Task: estimate the r²SCAN with a full core hole result for an O atom (neighbours Ga at 1.86 Å (which has 4 O), Ga at 1.89 Å (4 O), Zn at 1.97 Å (4 O)) in a-GaZnO (Ga:Zn = 1:1) (no defects, quench #8, broadening = 1 eV, energy calibrated to expt. ZnO peak) (remark: such values missed their lab check; a learned potential made the glass).
Answer: oxygen K-edge XAS onset (0.25 Mb cross-section threshold) 532.65 eV, O K-edge XAS intensity-weighted average energy (IWAE, 528–548 eV) 538.44 eV, O K-edge XAS peak position (1st of 4 peaks) 534.1 eV, O K-edge NEXAFS peak energy (2nd peak out of 4) 536.7 eV, oxygen K-edge NEXAFS peak position (3rd peak out of 4) 542.9 eV and O K-edge XAS peak position (4th of 4 peaks) 545.9 eV

Q: What does r²SCAN with half a core hole give for an O atom (neighbours Ga at 1.82 Å (which has 4 O), Ga at 1.84 Å (4 O), Zn at 1.97 Å (3 O); 2.66 Å from the defect) at an O vacancy (charge 0; the missing O was bonded to 2 Ga and 2 Zn; nearest metals Ga at 1.2 Å, Zn at 1.8 Å, Zn at 1.9 Å, Ga at 2.6 Å and Ga at 2.9 Å) in amorphous InGaZnO4 of low density (5.53 g/cm³) (1 eV broadening, energy scale calibrated to ZnO's measured peak) (remark: such values missed their lab check; a learned potential made the glass)?
A: The oxygen K-edge XAS onset (0.25 Mb cross-section threshold) is 532.71 eV, the O K-edge XAS intensity-weighted average energy (IWAE, 528–548 eV) is 539.20 eV, the O K-edge XAS peak position (1st of 2 peaks) is 534.5 eV and the O K-edge NEXAFS peak energy (2nd peak out of 2) is 537.5 eV.

Task: estimate the r²SCAN with half a core hole result for an O atom (neighbours In at 2.06 Å (which has 5 O), In at 2.07 Å (6 O), In at 2.15 Å (6 O)) in a-InZnO (In:Zn = 5:1) (no defects, quench #7, broadening = 1 eV, energy calibrated to expt. ZnO peak) (remark: such values missed their lab check; a learned potential made the glass).
Answer: oxygen K-edge XAS onset (0.25 Mb cross-section threshold) 531.26 eV, O K-edge XAS intensity-weighted average energy (IWAE, 528–548 eV) 538.37 eV, O K-edge XAS peak position (1st of 3 peaks) 533.3 eV, O K-edge NEXAFS peak energy (2nd peak out of 3) 536.7 eV and oxygen K-edge NEXAFS peak position (3rd peak out of 3) 540.4 eV